Computed values

r²SCAN+SOC run on Fr6H2BrCl3 in Cm, +3% isotropic strain within the (100) plane finished: theoretical minimum direct band gap = 3.082 eV